1. PbSnHf$_2$O$_6$ (P4/mmm): GGA-PBEsol (remark: doubtful) electron effective mass 0.25 m₀
2. InAl3O6 (Cm), on the lattice of GaAl3O6: GGA-PBE electron effective mass 0.37 m₀
3. BAlN$_2$ (P$\bar{4}$m2), -1% (001) biaxial strain: r²SCAN electron effective mass 0.42 m₀
4. SrAl$_2$SnO$_6$ (I$\bar{4}$2m): SCAN electron effective mass 0.37 m₀